Simulation summary

Within DFT-PBEsol, TiNbSi₂ (space group Immm, orthorhombic) (under uniaxial strain of -2.4% in the [010] direction) is found to have a volume of 15 Å³ per atom.